| crystal | case | functional | remark | isotropic part of the ¹⁷O hyperfine tensor [MHz] | anisotropic part b of the ¹⁷O hyperfine interaction (A∥ = a_iso + 2b) [MHz] |
|---|---|---|---|---|---|
| baddeleyite-type hafnium oxide | Nb–Sc complex (Nb_Hf–Sc_Hf), charge -1, spin 1/2, about C1 symmetry, nucleus: O with 3 Hf at 2.15 to 2.26 Å and 1 Nb at 2.17 Å, 2.17 Å from the atom with the most spin | r2SCAN on HSE06 geometries | in a test radical the isotropic part was over 25% off the all-electron value | -1.93 | -3.91 |